According to DFT (PBEsol), Si2GeO6 (C2) has a theoretical direct gap Eg,dir of 4.846 eV. At the HSE06 hybrid DFT level, CaAg2GeS3Se (No. 4) (on the lattice of SrAg2GeS3Se) shows a theoretical direct gap Eg,dir of 1.462 eV.